Ba2Cu3AmO6 (barium copper americium oxide) in No. 123 by r2SCAN => size of the spin moment per americium atom with spin-orbit interaction included 5.15 μ_B
K4CdNp3O12 (potassium cadmium neptunium oxide) in No. 229 by r2SCAN+U => size of the spin moment per neptunium atom with spin-orbit interaction included 0.92 μ_B
KPdIrO6 (potassium palladium iridium oxide) in No. 149 by r2SCAN => size of the spin moment per iridium atom with spin-orbit interaction included 0.59 μ_B, net spin moment with SOC 1.80 μB per formula unit
Ag2PuI6 (silver plutonium iodide) in No. 146 by r2SCAN+rVV10 => size of the spin moment per plutonium atom with spin-orbit interaction included 4.18 μ_B, net spin moment with SOC 3.94 μB per formula unit
Cr2RhPuO8 in Cmmm by r2SCAN+U => size of the spin moment per chromium atom with spin-orbit interaction included 2.27 μ_B, size of the spin moment per rhodium atom with spin-orbit interaction included 0.30 μ_B, size of the spin moment per plutonium atom with spin-orbit interaction included 2.26 μ_B, net spin moment with SOC 6.90 μB per formula unit
RaUAs2 (radium uranium arsenide) in No. 166 by r2SCAN+rVV10 => size of the spin moment per uranium atom with spin-orbit interaction included 1.93 μ_B, net spin moment with SOC 1.89 μB per formula unit
Pb4GdSb3O13 in R3m by r2SCAN => size of the spin moment per gadolinium atom with spin-orbit interaction included 6.81 μ_B, net spin moment with SOC 6.97 μB per formula unit
CrPdPt2 intermetallic in No. 123 by r2SCAN => size of the spin moment per chromium atom with spin-orbit interaction included 2.78 μ_B